{"compound": "ordered Sn0.5Ge0.25Si0.25", "space_group": "#156", "system": "neutral Sn on the Ge site (next to 1 Si and 3 Sn), 32-atom host supercell", "method": "GGA-PBE", "electronic DOS in a window of about ±0.4 eV centered on the Fermi energy [states/eV per atom]": 0.135}